Computed values

Crystal  Symmetry  Functional  Remark  Formation energy [eV per atom]
InGa3O6  Cm  r2SCAN  -  -2.01
Sn4CdSTe4  R3m  r2SCAN  -  -0.31
Bi2H2ClI3  P3m1  rVV10  -  -0.41
Cd2HgZnTe4  P-4m2  AM05  doubtful: it includes the strain energy of another functional's geometry  -0.34
RhAl3  P63/mmc  r2SCAN+rVV10  -  -0.68
Sc2NiAg  Fm-3m  SCAN  doubtful: it includes the strain energy of another functional's geometry  -0.40
Mg2HfZr3In6  I4mm  PBEsol  -  -0.25
LaInAl2N4  I-4  MS1  -  -0.95